r²SCAN+rVV10 gives C13H17BCl2N2 [Cc, no. 9] an occupation n_2p per C atom of 2.9, a DOS-weighted average of E − E_VBM over occupied C 2p states of -4.65 eV, an occupation n_1s per H atom of 0.6, a DOS-weighted average of E − E_VBM over occupied H 1s states of -5.14 eV, an occupation n_2p per B atom of 1.6 and a DOS-weighted average of E − E_VBM over occupied B 2p states of -4.13 eV. r2SCAN meta-GGA gives La6CoRh2Pt [R3, no. 146] an occupation n_5d per La atom of 2.1, a La 5d-band center vs. EF (occupied states) of -2.01 eV, an occupation n_4f per La atom of 0.2, a La 4f-band center vs. EF (occupied states) of -1.96 eV, an occupation n_3d per Co atom of 8.0 and a Co 3d-band center vs. EF (occupied states) of -1.53 eV. r2SCAN meta-GGA predicts that ordered Sr0.5Ca2.5Cd2 [P4/mmm, no. 123] has an occupation n_4d per Cd atom of 10 and a Cd 4d-band center vs. EF (occupied states) of -8.90 eV. r2SCAN meta-GGA predicts that CoNi [Pmmn, no. 59] has an occupation n_3d per Co atom of 7.7, a Co 3d-band center vs. EF (occupied states) of -2.93 eV, an occupation n_3d per Ni atom of 8.8 and a Ni 3d-band center vs. EF (occupied states) of -2.54 eV. r²SCAN+rVV10 gives RbYSe2 [P6_3/mmc, no. 194] an occupation n_4p per Rb atom of 6.0, a DOS-weighted average of E − E_VBM over occupied Rb 4p states of -10.47 eV, an occupation n_4d per Y atom of 1.7, an occupation n_4p per Se atom of 4.9 and a DOS-weighted average of E − E_VBM over occupied Se 4p states of -1.47 eV. r2SCAN meta-GGA predicts that Li2Ti2Ir2GaSi [P-4m2, no. 115] has an occupation n_3d per Ti atom of 2.9, a Ti 3d-band center vs. EF (occupied states) of -1.71 eV, an occupation n_5d per Ir atom of 8.0, an Ir 5d-band center vs. EF (occupied states) of -3.02 eV, an occupation n_4s per Ga atom of 1.2 and a Ga 4s-band center vs. EF (occupied states) of -6.97 eV. r2SCAN meta-GGA predicts that SrRhPdSnSb [P4/nmm, no. 129] has an occupation n_5p per Sn atom of 2.9, a Sn 5p-band center vs. EF (occupied states) of -3.01 eV, an occupation n_5s per Sb atom of 1.6, a Sb 5s-band center vs. EF (occupied states) of -10.26 eV, an occupation n_5p per Sb atom of 3.6 and a Sb 5p-band center vs. EF (occupied states) of -3.76 eV. r²SCAN+rVV10 gives NaBeInF4 [P2_1/m, no. 11] an occupation n_5s per In atom of 1.7, a DOS-weighted average of E − E_VBM over occupied In 5s states of -1.60 eV, an occupation n_5p per In atom of 0.6, a DOS-weighted average of E − E_VBM over occupied In 5p states of -3.59 eV, an occupation n_2p per F atom of 5.6 and a DOS-weighted average of E − E_VBM over occupied F 2p states of -4.69 eV. r2SCAN meta-GGA gives NbPd14Ag [P4/mmm, no. 123] an occupation n_4d per Nb atom of 3.8, a Nb 4d-band center vs. EF (occupied states) of -3.37 eV, an occupation n_4d per Pd atom of 9.3, a Pd 4d-band center vs. EF (occupied states) of -2.58 eV, an occupation n_4d per Ag atom of 9.8 and an Ag 4d-band center vs. EF (occupied states) of -4.37 eV. r²SCAN+rVV10 gives Sb3PoBr7 [Cm, no. 8] an occupation n_5s per Sb atom of 2.0, a DOS-weighted average of E − E_VBM over occupied Sb 5s states of -8.10 eV, an occupation n_5p per Sb atom of 2.3, an occupation n_6p per Po atom of 4.0, a DOS-weighted average of E − E_VBM over occupied Po 6p states of -1.94 eV and an occupation n_4p per Br atom of 5.3. r2SCAN meta-GGA predicts that Mg2Pd4Ga3 [C2/m, no. 12] has an occupation n_4d per Pd atom of 9.4, a Pd 4d-band center vs. EF (occupied states) of -3.63 eV, an occupation n_4s per Ga atom of 1.2, a Ga 4s-band center vs. EF (occupied states) of -7.10 eV, an occupation n_4p per Ga atom of 2.5 and a Ga 4p-band center vs. EF (occupied states) of -3.60 eV. r2SCAN meta-GGA gives Sr2ZnAl7 [P-4m2, no. 115] an occupation n_3d per Zn atom of 10, a Zn 3d-band center vs. EF (occupied states) of -7.56 eV, an occupation n_3p per Al atom of 2.5 and an Al 3p-band center vs. EF (occupied states) of -2.96 eV.